1. (110)-oriented Ag₂HgGeS₂Te₂ surface in #42, 9.0 Å film: HSE12 (remark: doubtful: this k-mesh is coarse for a metal) electron affinity (EA) 3.74 eV